Task: estimate the DFT-PBE result for the (110) surface plane of CsCl-type RuAl (t_film = 12.7 Å).
Answer: mean distance to the nearest neighbour 2.590 Å, distance between the film's outermost nuclei 10.58 Å and shortest distance between two atoms 2.580 Å

Q: What does DFT-PBEsol give for the (112̄0) surface plane of InGaNSb [P3m1] (t_film = 7.7 Å)?
A: The mean distance to the nearest neighbour is 2.133 Å, the distance between the film's outermost nuclei is 7.319 Å and the shortest distance between two atoms is 1.853 Å.

Task: estimate the DFT-PBE result for the (0001) surface of NaMo3Se3 [P63/m] (11.3 Å film).
Answer: mean distance to the nearest neighbour 2.660 Å, distance between the film's outermost nuclei 9.140 Å and shortest distance between two atoms 2.480 Å

Task: estimate the DFT-PBEsol result for a (110)-cut slab of TaC (tantalum carbide) (~9 Å thick, outermost Ta replaced by Zr).
Answer: mean distance to the nearest neighbour 2.184 Å, height between the outermost atoms 7.840 Å and distance from a replaced site to the nearest atom of the rest of the film 2.194 Å

Task: estimate the DFT-PBEsol result for the (100) surface plane of Ag₂CuSn intermetallic [Pmn2₁] (t_film = 4.6 Å).
Answer: mean distance to the nearest neighbour 2.733 Å, distance between the film's outermost nuclei 2.450 Å and shortest distance between two atoms 2.710 Å

Q: What does DFT-PBEsol give for the (11-20) surface of Sn2GeSTe2 [P3m1] (4.2 Å film)?
A: The mean distance to the nearest neighbour is 2.680 Å, the distance between the film's outermost nuclei is 2.171 Å and the shortest distance between two atoms is 2.395 Å.

Q: What does DFT-PBE give for the (11-20) surface of Al2O3 [R3m] (10.6 Å film)?
A: The mean distance to the nearest neighbour is 1.821 Å, the distance between the film's outermost nuclei is 10.28 Å and the shortest distance between two atoms is 1.711 Å.

Task: estimate the DFT-PBE result for the (001) surface plane of Ni₂CuSn intermetallic [Cmcm] (t_film = 8.6 Å).
Answer: mean distance to the nearest neighbour 2.562 Å, distance between the film's outermost nuclei 6.914 Å and shortest distance between two atoms 2.520 Å

Q: What does DFT-PBE give for the (010) surface plane of AuCuIn₈ intermetallic [C222] (t_film = 6.0 Å)?
A: The mean distance to the nearest neighbour is 2.810 Å, the distance between the film's outermost nuclei is 3.065 Å and the shortest distance between two atoms is 2.800 Å.

Task: estimate the PBE+D3(BJ) result for a free-standing 2D crystal of NbWS₃Se [C2/m] (1L nanosheet).
Answer: mean distance to the nearest neighbour 2.444 Å, height between the outermost atoms 3.294 Å, lattice constant a 3.270 Å and lattice constant b 5.668 Å

Q: What does DFT-PBEsol give for the (101̄1) surface plane of Au₄Al intermetallic [R3̄m] (t_film = 10.3 Å)?
A: The mean distance to the nearest neighbour is 2.648 Å, the distance between the film's outermost nuclei is 9.726 Å and the shortest distance between two atoms is 2.524 Å.

Q: What does DFT-PBEsol give for the (112̄0) surface plane of GaAl₂As₃ (gallium aluminum arsenide) [P3m1] (t_film = 10.0 Å)?
A: The mean distance to the nearest neighbour is 2.438 Å, the distance between the film's outermost nuclei is 8.482 Å and the shortest distance between two atoms is 2.418 Å.